Calculated properties

Within HSE06 + SOC, holes in HgAsP [P3m1] is found to have a Seebeck coefficient S at T = 900 K and doping concentration 1e+18 cm⁻³ of -50 uV/K, a Seebeck coefficient S at T = 900 K and doping concentration 1e+19 cm⁻³ of 369 uV/K, a Seebeck coefficient S at T = 900 K and doping concentration 1e+20 cm⁻³ of 295 uV/K and a Seebeck coefficient S at T = 900 K and doping concentration 1e+21 cm⁻³ of 128 uV/K.

Electron carriers in SrLaAl3O7 (strontium lanthanum aluminum oxide) [Cmm2] was studied in r²SCAN + SOC, where its Seebeck coefficient S at T = 900 K and doping concentration 1e+18 cm⁻³ equals -559 uV/K, its Seebeck coefficient S at T = 900 K and doping concentration 1e+19 cm⁻³ equals -362 uV/K, its Seebeck coefficient S at T = 900 K and doping concentration 1e+20 cm⁻³ equals -177 uV/K and its Seebeck coefficient S at T = 900 K and doping concentration 1e+21 cm⁻³ equals -37 uV/K.